Al7P3As2Sb2 (R3m, No. 160), neutral Vac(Sb) center (site 1 of 2), periodic cell with 56 atoms by optB88-vdW (remark: doubtful) -> net spin moment of the cell 0.979 μB